Computed values

Q: What does r²SCAN+rVV10 give for amorphous 77.3SnO2-17.8In2O3-4.9Ga2O3 (mol%) (remark: a learned potential made the glass)?
A: The Cahill-Pohl minimum thermal conductivity at 300 K is 0.96 W/(m K), the Cahill-Pohl minimum thermal conductivity at high temperature is 1.1 W/(m K), the longitudinal speed of sound is 5.25 km/s and the transverse speed of sound is 2.67 km/s.